Calculated properties

At the GGA-PBE level, Si3Ge2C3 [Cmm2] (-0.75% biaxial strain in the (001) plane) shows an energy relative to the unstrained cell of 1.388 meV/atom and a mean in-plane stress, positive in tension of -2.151 GPa.